DFT results

## LuOsB4 (Pbam)
r²SCAN results
states at Fermi level with spin-orbit coupling: 0.14 per eV per atom
cohesive energy with spin-orbit coupling: 6.75 eV/atom

## IrGeAs (P2₁/c)
r²SCAN results
states at Fermi level with spin-orbit coupling: 0.02 per eV per atom